DFT results

At the a mean-field microkinetic model on r2SCAN+rVV10//rev-vdW-DF2 (worse than guessing on published processes) level, thermal Ir ALD on Ir(111) using CpIr(CO)2 followed by O₃ (doses: 10 Pa for 2 s then 100 Pa for 10 s, with 5 s purges) (remark: this model missed its lab check; the precursor already loosens a ligand as it lands; the model has no sink for the precursor's carbon, so any that stays limits growth; saturation is unsure, as dense layers rebuild the surface; no growth of Ir, with solid IrO2 favoured; that may be false, as this functional puts deposition too far uphill) shows a net per-cycle Ir growth at 100 °C of 0.00 atoms/nm² and a net per-cycle Ir growth at 200 °C of 0.00 atoms/nm².